Task: estimate the r2SCAN+U result for Pb2WO5 (space group C2/m).
Answer: ΔE_f -1.84 eV/atom

Q: What does r2SCAN give for TcCsH₈ (space group P2₁)?
A: The Bader charge on H is -0.23 e.

Task: estimate the r2SCAN, for the best-conducting or the mean polarisation result for Pt2Te3 (space group R-3m) (wavelength: 633, thickness: 10).
Answer: lowest plasmon energy ħω_p (highest-conductivity or averaged polarization) 19.36 eV

Task: estimate the PBE result for UOTe (uranium oxide telluride) (space group P4/nmm).
Answer: ΔE_f -2.01 eV/atom